First-principles data

DFT (r2SCAN) gives the F-43m GaAs host with mercury incorporated at 3.12% of the gallium lattice positions (6.9×10²⁰ cm⁻³) (neutral dopants in a periodic supercell, undoped r2SCAN lattice parameters, without SOC) (remark: not checked against measurements) a band velocity relative to the undoped band's (corrected for the array's band folding, at the Fermi surface) of 0.98, a spectral weight kept by the unfolded band (at the Fermi surface) of 78 %, a share of the band on Hg (at the Fermi surface) of 6.0 % and a share of the band on the replaced atom before doping (at the Fermi surface) of 0.9 %.